Computed values

We ran DFT (r2SCAN) on a neutral Al vacancy (site 2 of 2) in TiTaRu4Al2 [P4/mmm] (32-atom cell) and found that its density of states N(E) averaged over approximately E$_{F}$ ± 0.4 eV is 0.675 states/eV per atom.
We ran r2SCAN+SOC on Zr$_{2}$VGe$_{6}$ [C222, No. 21] and found that its atomic volume is 17 Å3/atom.
When a Fe-for-Pd substitution in Pd$_{2}$In$_{3}$ [P$\bar{3}$m1, No. 164] (1 out of 12) is calculated with optB88-vdW, the spin polarization ratio near the Fermi energy is -12.35 %, the total magnetic moment per cell is 1.924 μB and the highest spin moment of any atom is 2.045 μB.
We ran DFT (r2SCAN) on a Cl-for-O substitution in NiPtO$_{3}$ [R$\bar{3}$, No. 148] (1 out of 24) (remark: not the ground state) and found that its total magnetic moment per cell is 15 μB and its highest spin moment of any atom is 1.637 μB.
When a neutral missing P atom (next to 4 Ga) in ordered Ga$_{0.8}$Al$_{0.2}$P$_{0.4}$As$_{0.6}$ [P1, No. 1] (30-atom host supercell, chemical potentials taken from the elemental phases) is calculated with LAK (remark: doubtful: it includes the strain energy of another functional's geometry), the ΔE$_{f}$ is 3.7 eV.
We ran optB88-vdW on the (010) surface of Pd3Au4 [Immm] (9.8 Å film) and found that its density of states N(E) averaged over approximately E$_{F}$ ± 0.2 eV is 0.701 states/eV per atom.
When a neutral missing Re atom in a sheet of ReOF$_{2}$ (32-atom host supercell, chemical potentials taken from the elemental phases) is calculated with hybrid DFT (HSE06) (remark: doubtful: it includes the strain energy of another functional's geometry), the ΔE$_{f}$ is 2.5 eV.
When ordered CaSe$_{0.25}$Te$_{0.75}$ [Cmmm, No. 65] is calculated with MACE-MPA-0 (machine-learned potential), the enthalpy of formation is -1.8 eV per atom.